r²SCAN+rVV10 predicts that the reaction CH3* + H* → CH4(g) (recombinative desorption) at two bonded surface atoms (C-CH3 and C-H) on otherwise H-covered diamond(110) (1.07 nm² cell) (remark: the saddle covers only part of the step) has a C-H distance at the transition state (a bond that the reaction forms) of 1.51 Å, a C-C distance at the transition state (a bond that the reaction breaks) of 3.36 Å, a C-H distance at the transition state (a bond that the reaction breaks) of 1.26 Å and a lower bound on the transition state's imaginary frequency of 1355 cm-1.